[r2SCAN] pristine Al(110) after an uptake of 17.8 O atoms nm⁻², recoil ejection of O from the surface, kick along the outward normal to the O atom, which has 2 O-Al bonds to the surface and is outermost, 0.90 nm² cell at 0 K: mean length of its O-Al bonds to the surface (before the kick) = 1.70 Å, Bader charge of the kicked O (before the kick) = -1.62 e, mean Bader charge of the Al bonded to it (before the kick) = 2.46 e